Simulation summary

Within r2SCAN meta-GGA, a Ga atom (bonded to 4 O; 3.92 Å from the defect) at interstitial H (charge -1; as H on metal; nearest metals Zn at 1.8 Å, Ga at 1.8 Å, In at 2.1 Å, In at 2.7 Å and Zn at 3.1 Å) in InGaZnO4 in the amorphous state (remark: such values missed their lab check; a learned potential made the glass; usually not the lowest form at this charge) is found to have a NQCC C_Q for Ga-71 of -11.2 MHz and a ηQ of 0.88.